DFT results

PET-OMat-S (machine-learned potential) run on Hf3Ti3CoSb2 [P-62m] (remark: without LO-TO splitting) finished: maximum zone-center phonon frequency (no LO-TO splitting) = 226 cm^-1
PET-OMAD-S (machine-learned potential) run on HgMgS2 [R3m] (remark: without LO-TO splitting) finished: maximum zone-center phonon frequency (no LO-TO splitting) = 327 cm^-1
SevenNet-l3i5 (machine-learned potential) run on Ru3Pt2PdNi6 [Pmm2] (remark: without LO-TO splitting) finished: maximum zone-center phonon frequency (no LO-TO splitting) = 265 cm^-1
DFT-PBEsol run on Bi2CuAgO4 [P-6m2] (remark: without LO-TO splitting) finished: maximum zone-center phonon frequency (no LO-TO splitting) = 669 cm^-1
HSE06+D3(BJ) run on C9H8INO2S [P-1], at 6 GPa (remark: doubtful: the cell isn't fully relaxed; without LO-TO splitting) finished: maximum zone-center phonon frequency (no LO-TO splitting) = 3228 cm^-1
DFT-HSE06 run on Pd4SnSb [P4mm] (remark: without LO-TO splitting) finished: maximum zone-center phonon frequency (no LO-TO splitting) = 205 cm^-1
PET-MAD-S 1.6 (machine-learned potential) run on Ag2CuAsTe4 [I-4] (remark: without LO-TO splitting) finished: maximum zone-center phonon frequency (no LO-TO splitting) = 188 cm^-1
DFT-HSE06 run on TiV4Mo [F-43m] (remark: without LO-TO splitting) finished: maximum zone-center phonon frequency (no LO-TO splitting) = 351 cm^-1
DFT-PBEsol run on LiVNO [Pmmn] (remark: without LO-TO splitting) finished: maximum zone-center phonon frequency (no LO-TO splitting) = 640 cm^-1
PET-OMat-S (machine-learned potential) run on Zr2Ti2Au [Cmmm] (remark: without LO-TO splitting) finished: maximum zone-center phonon frequency (no LO-TO splitting) = 226 cm^-1
DFT-PBEsol run on TlHgSbBr6 [P312] (remark: without LO-TO splitting) finished: maximum zone-center phonon frequency (no LO-TO splitting) = 156 cm^-1
PET-OMAD-S+D3(BJ) (machine-learned potential) run on C13H16Ru [P-1] (remark: without LO-TO splitting) finished: maximum zone-center phonon frequency (no LO-TO splitting) = 3239 cm^-1
DFT-PBEsol run on TiCu6Al5 [Cmmm] (remark: without LO-TO splitting) finished: maximum zone-center phonon frequency (no LO-TO splitting) = 345 cm^-1
GFN1-xTB (tight binding) run on Al2PAs [R-3m] (remark: without LO-TO splitting) finished: maximum zone-center phonon frequency (no LO-TO splitting) = 439 cm^-1
r2SCAN+D3(BJ) run on C28H30O2S2 [P-1], at 1 GPa (remark: without LO-TO splitting) finished: maximum zone-center phonon frequency (no LO-TO splitting) = 3206 cm^-1
MACE-MPA-0 (machine-learned potential) run on NaBiTi2O6 [P4mm] (remark: doubtful: it relaxed to a cell whose proportions differ from the given one's by over 8%; without LO-TO splitting) finished: maximum zone-center phonon frequency (no LO-TO splitting) = 785 cm^-1
SevenNet-l3i5 (machine-learned potential) run on NbNi7 [P-6m2] (remark: without LO-TO splitting) finished: maximum zone-center phonon frequency (no LO-TO splitting) = 287 cm^-1
PET-OMAD-S (machine-learned potential) run on In3Al3As4Sb2 [Cm] (remark: without LO-TO splitting) finished: maximum zone-center phonon frequency (no LO-TO splitting) = 336 cm^-1
PET-OMat-S (machine-learned potential) run on Ag3AuZn [C2/c] (remark: without LO-TO splitting) finished: maximum zone-center phonon frequency (no LO-TO splitting) = 166 cm^-1
DFT-r2SCAN run on Co3Rh5 [P4/mmm] (remark: doubtful; without LO-TO splitting) finished: maximum zone-center phonon frequency (no LO-TO splitting) = 248 cm^-1
SevenNet-l3i5 (machine-learned potential) run on NaSnTe2 [I4/mcm] (remark: without LO-TO splitting) finished: maximum zone-center phonon frequency (no LO-TO splitting) = 135 cm^-1
PET-OMat-S (machine-learned potential) run on Mn2Ir3Ge [P63/mmc] (remark: not the ground state; without LO-TO splitting) finished: maximum zone-center phonon frequency (no LO-TO splitting) = 323 cm^-1
DFT-PBEsol run on FeRh7 [I4/mmm] (remark: without LO-TO splitting) finished: maximum zone-center phonon frequency (no LO-TO splitting) = 234 cm^-1
DFT (LDA) run on MgCd2HgS4 [I-42m] (remark: without LO-TO splitting) finished: maximum zone-center phonon frequency (no LO-TO splitting) = 366 cm^-1